The (111) surface of WReCo2P2 (Pmn21) was studied in DFT (r2SCAN), where its surface energy equals 2.1 J/m².

Within DFT (r2SCAN), the MgZn3Pt2O8(001) surface (Cmm2) (remark: may be polar) is found to have a surface energy of 1.4 J/m².

the LuPa3N4(110) surface (P4/nmm) was studied in DFT (PBEsol), where its surface energy equals 1.8 J/m².

Within DFT (r2SCAN), the Cs2Nb5O8(001) surface (P4/mmm) is found to have a surface energy of 0.3 J/m².

Within r2SCAN+rVV10, the SnSb3S3Br5(201) surface (P1) is found to have a surface energy of 0.2 J/m².

the BaSb3(201) surface (C2/m) was studied in r2SCAN+rVV10, where its surface energy equals 0.6 J/m².

The (11-1) surface of MgNb35N18 (Cm) was studied in DFT (r2SCAN), where its surface energy equals 2.7 J/m².

Within DFT (r2SCAN), the Ta2MnCo3(11-23) surface (R-3m) is found to have a surface energy of 2.8 J/m².